r²SCAN run on Ti₂AgAl₃ (space group P3m1) finished: phonon-induced electrical resistivity parallel to the basal plane at room temperature = 42.28 μΩ cm, c-axis ρe-ph at room temperature = 92.44 μΩ cm, λep = 0.706, mean free path of electrons at room temperature = 2.774 nm